Simulation summary

r²SCAN+rVV10//rev-vdW-DF2 predicts that *Mo(NH₂)F₆ → *Mo(HF)(NH)F₅ on β-Mo₂N(001) (Mo/N termination) (remark: this method puts whole depositions too far uphill; may include the slab's own magnetism; a bond is so stretched that an adsorbate may be little more than its pieces) has a reaction energy with each species adsorbed separately of 0.71 eV.
r²SCAN+rVV10 gives the reaction NMe2* → MeN=CH2* + H* (ligand's decomposition on a metal; following HNMe2 → NMe2* + H) on bare Ru(0001) facet (slab model with a 1.01 nm² lateral cell) (remark: not checked against measurements) a reaction energy, E(products) − E(reactants) of -0.33 eV.
optB88-vdW//rev-vdW-DF2 gives the reaction Ti(N(CH3)2)2Cl2* → Ti(CH3NCH2)(N(CH3)2)Cl2* + H* on Si-terminated C54-TiSi2(111) (remark: this method puts whole depositions too far uphill) a reaction energy with each species adsorbed separately of 0.59 eV.
rev-vdW-DF2//r²SCAN+rVV10 gives the reaction O-H* + HfCp(OMe)3 → O-Hf(OMe)3* + CpH (HfCp(OMe)3 = (cyclopentadienyl)trimethoxohafnium) on wurtzite CoO(0001) with 5.7 bridging OH per nm² (a model of cobalt's native oxide) (1.40 nm² cell) (remark: not checked against measurements; other bonds change too; this method nearly closes the oxide's gap) an adsorbed-product state energy with respect to the isolated reactants of -1.86 eV, a net reaction energy with reactants and products at infinite separation of -1.46 eV and an energy cost of desorbing the volatile by-product of 0.41 eV.
r²SCAN+rVV10//rev-vdW-DF2 predicts that BNB(ads) → BN(ads) + B(ads) on the Mo(110) surface (remark: not checked against measurements) has a reaction energy with each species adsorbed separately of 0.04 eV.
rev-vdW-DF2//r²SCAN+rVV10 gives the etch step (*N)2SnF2 + HCl(g) → (*N)SnClF2 + *NH (HCl breaking the Sn-N back bond; once the site has reacted with 1 HF; Sn in place of the reacting Si atom; the site also has a dative bond to *NH2) on β-Si₃N₄(0001) with surface group densities of 6.0 nm⁻² for NH₂ and 6.0 nm⁻² for NH (simulation box with 1.50 nm² in-plane area) (remark: not checked against measurements; other bonds change too) a reaction energy at the most favourable site found (product relative to separated reactants) of -1.22 eV.
rev-vdW-DF2//r²SCAN+rVV10 gives the reaction O-H* + RuO4 → O-RuO3(OH)* on amorphous MoO₃ surface bearing 4.1 OH groups per square nanometer, a model of the native oxide on Mo metal (1.46 nm² of surface per supercell) (remark: not checked against measurements; one patch of a glass that a learned potential made) an adsorbed-product state energy with respect to the isolated reactants of 0.49 eV.
RPBE//rev-vdW-DF2 predicts that the surface reaction Al(CH₃)₃(ads) + ScCl₃(ads) → Al(CH₃)₃Cl(ads) + ScCl₂(ads) on Al/Sc-terminated Al₃Sc(111) (remark: this method puts whole depositions too far uphill; an adsorbate has partly split) has a reaction energy with each species adsorbed separately of 0.95 eV.
rev-vdW-DF2 gives the reaction CF2* → CF* + F* on Co(0001) (remark: not checked against measurements) a reaction energy with each species adsorbed separately of -1.28 eV.
rev-vdW-DF2 gives the reaction SiH3Cl* → SiH3* + Cl* on Si-terminated Mo5Si3(110) (remark: not checked against measurements) a reaction energy with each species adsorbed separately of -0.87 eV.
r²SCAN+rVV10//rev-vdW-DF2 gives decomposition of adsorbed COH to adsorbed OH and adsorbed atomic carbon on Si/Ti-terminated Ti₅Si₃(0001) (remark: not checked against measurements; run without spin, with rev-vdW-DF2's change with spin added; the program warned about an electronic state) a reaction energy with each species adsorbed separately of -2.50 eV.
r²SCAN+rVV10//rev-vdW-DF2 predicts that the reaction SiHCl3* → SiCl3* + H* on Rh(111) (remark: not checked against measurements; the slab's lower magnetic state isn't used) has a reaction energy with each species adsorbed separately of -1.97 eV.
rev-vdW-DF2 gives the reaction HCl* → Cl* + H* on Co/Si-terminated CoSi(100) precovered with 8.5 Cl per nm² (slab area 1.17 × 10⁻¹⁴ cm² per cell) (remark: not checked against measurements; the surface itself rearranges; the layer rearranges into a higher form than its reference, and a lower one may exist) a reaction energy with each species adsorbed separately of 0.37 eV.
r²SCAN+rVV10 gives the reaction Ge-O + H2O → Ge-OH + H-O of one molecule with one Ge-O bond in non-crystalline GeO₂ (scission of a representative 1.75 Å bond, with 4 O around the attacked germanium and 2 Ge subtending 122° at the leaving oxygen) (remark: this method missed its lab check on reaction energies; a learned potential made the glass; the attacked bond doesn't fully break) an energy change on reaction, starting from the free gas and the gas-free glass (negative when favoured) of 0.08 eV.
optB88-vdW//rev-vdW-DF2 predicts that the reaction of adsorbed Al(CH₃CH(CH₂)CH₃)2 with adsorbed TiBr₄ to form adsorbed Al(CH₃CH(CH₂)CH₃)2Br and TiBr₃ on the Al-terminated (110) surface of γ-TiAl (remark: this method puts whole depositions too far uphill) has a reaction energy with each species adsorbed separately of 0.19 eV.
rev-vdW-DF2 predicts that the reaction CuH* + H* → Cu* + H2* on Al-terminated θ-CuAl2(001) (remark: this method puts whole depositions too far uphill; the surface itself rearranges) has a reaction energy with each species adsorbed separately of 0.37 eV.
optB88-vdW//r²SCAN+rVV10 gives the reaction [C4H9O3P]H* + MoF6 → [C4H9O3P]MoF5* + HF at a full inhibitor layer of butylphosphonic acid (bound by BuPO3H2 + OH* → PC4H10O3* + H2O; 3.4 per nm²) on a-SiO₂ (4.1 OH/nm²) (1.45 nm² of surface per supercell) (remark: not checked against measurements; one patch of a glass that a learned potential made; the slab has a lower form) a net reaction energy with reactants and products at infinite separation of 0.20 eV.
r²SCAN on r²SCAN+rVV10 geometries gives the reaction P=O + HF → P(F)-OH of one molecule with one P=O bond in phosphosilicate glass (PSG) with P:Si = 1:8 (Si₃₂P₄O₇₄ model) (averaged over 3 representative bonds) (remark: the same calculation in r2SCAN+rVV10 missed its lab check on reaction energies; the glass is a bond-switching model) an energy change on reaction, starting from the free gas and the gas-free glass (negative when favoured) of 0.13 eV.
r²SCAN+rVV10//rev-vdW-DF2 gives the elementary step SiFCH₃* → SiCH₃* + F* on the Ru/Si-terminated (110) surface of RuSi in the CsCl structure type (remark: not checked against measurements) a reaction energy with each species adsorbed separately of 0.75 eV.
r²SCAN+rVV10 gives the etch step *Sr + *OH + HBr(g) → *Sr-Br + H2O(g) (HBr turning OH into H2O, with its Br going to Sr; once the site has reacted with 1 HBr) on clean tetragonal SrTiO₃(001) with SrO as the outermost layer (periodic surface cell, 1.21 nm² in area) (remark: not checked against measurements) a reaction energy ΔE = E(separated products) − E(separated reactants) of -1.05 eV.
r²SCAN+rVV10//rev-vdW-DF2 predicts that the reaction Mo(C6H6)* → Mo(cyclo[CCHCHCHCHCH])* + H* on Si-terminated tetragonal MoSi2(112) precovered with 9.7 Si per nm² (slab area 1.24 × 10⁻¹⁴ cm² per cell) (remark: this method puts whole depositions too far uphill; the surface itself rearranges; the layer rearranges into a lower form than its reference; the layer has a lower arrangement that the search missed) has a reaction energy with each species adsorbed separately of 0.59 eV.
r²SCAN+rVV10//rev-vdW-DF2 gives the reaction AlClI* → AlI* + Cl* on Al/Ir-terminated IrAl(110) (remark: this method puts whole depositions too far uphill) a reaction energy with each species adsorbed separately of 0.30 eV.
r²SCAN+rVV10//rev-vdW-DF2 gives the reaction TaCp(CO)* → Ta(CO)* + (Cp)* on Si-terminated TaSi2(10-12) (remark: this method puts whole depositions too far uphill; the surface itself rearranges) a reaction energy with each species adsorbed separately of 1.47 eV.
RPBE//r²SCAN+rVV10 gives the etch step *CuCl + *Cl → CuCl2(g) (the Cu is an adatom, and takes Cl from the terrace) on Cu(111) with 1.1 Cl/nm² on the terrace (periodic surface cell, 0.88 nm² in area) (remark: not checked against measurements) a ΔE_rxn (to adsorbed products) of -0.27 eV.
RPBE//rev-vdW-DF2 predicts that the SiF₃CH₃* → SiF₂CH₃* + F* step on the Si-terminated RhSi(011) slab (MnP prototype, axes b < a < c) (remark: not checked against measurements) has a reaction energy with each species adsorbed separately of -0.35 eV.
r²SCAN+rVV10 predicts that the reaction AcOH → C2H3O2* + H* (by C-H scission; AcOH = acetic acid) on bare W(110) (1.13 nm² cell) (remark: not checked against measurements) has a reaction energy before product desorption, relative to the separated reactants, with the surface annealed of -2.24 eV.
RPBE//r²SCAN+rVV10 predicts that the ligand transfer F* + Si(CH3)4 → CH3* + SiF(CH3)3, which hands CH3 to a top Al atom (originally bonded to 2 O and 2 F) on non-crystalline Al₂O₃ with 7.2 F atoms per square nanometre (periodic surface cell, 1.11 nm² in area) (remark: not checked against measurements; one patch of a glass that a learned potential made; the product has a lower form; the surface is metastable, as it has a lower form) has a reaction energy ΔE = E(separated products) − E(separated reactants) of 0.18 eV and an energy of the desorbed gaseous product relative to its adsorbed state of -0.48 eV.
optB88-vdW//r²SCAN+rVV10 predicts that the reaction Ru(tmm)(CO)3 → Ru(tmm)(CO)2* + CO (Ru(tmm)(CO)3 = tricarbonyl(trimethylenemethane)ruthenium) at a full inhibitor layer of trimethoxy(propyl)silane (bound by Si(nPr)(OMe)3 + H* → SiC5H13O2* + CH4O; 2.0 per nm²) on amorphous WO₃ with an OH density of 4.1 nm⁻², as a model of native W oxide (1.46 nm² of surface per supercell) (remark: not checked against measurements; one patch of a glass that a learned potential made) has an adsorbed-product state energy with respect to the isolated reactants of 1.20 eV and a net reaction energy with reactants and products at infinite separation of 1.21 eV.
r²SCAN+rVV10//rev-vdW-DF2 predicts that the surface reaction HCN(ads) → CH(ads) + N(ads) on ε-TaN(101̄1) with N termination (remark: not checked against measurements) has a reaction energy with each species adsorbed separately of -0.41 eV.
r²SCAN+rVV10//rev-vdW-DF2 predicts that the reaction Pt(cod)* → Pt(cyclo[CH2CH2CHCHCH2CHCHCH])* + H* on Si-terminated PtSi(011) (axes b < a < c) (cod: 1,5-cyclooctadiene) (remark: this method puts whole depositions too far uphill) has a reaction energy with each species adsorbed separately of -0.80 eV.
HSE06-D3(BJ)//r²SCAN+rVV10 predicts that the reaction SiH3* → SiH2* + H* (decomposition of an adsorbed fragment; the group's H moves to a surface Si atom that is three or more bonds from its site, and its Si atom bonds to a surface Si atom that is two bonds from its site) at the two atoms of one dimer (Si-SiH3 and Si-H) on otherwise bare Si(001)-(2×1) strained −3.0% in plane (slab model with a 2.22 nm² lateral cell) (remark: not checked against measurements) has a ΔE_rxn, product at the best site found of -0.92 eV.
rev-vdW-DF2 gives Ti(NH)Cl₂* → TiCl₂* + NH* on N/Ti-terminated TiN(100) (remark: this method puts whole depositions too far uphill) a reaction energy with each species adsorbed separately of 1.93 eV.